[r²SCAN+rVV10] bare Cu(111), reaction AlMe3 → AlMe2* + Me* (dissociative adsorption), 0.88 nm² cell: transition-state interatomic distance of the Al–C bond broken in the reaction = 2.80 angstrom, lower bound on ν‡ (imaginary mode, absolute value) = 73 cm-1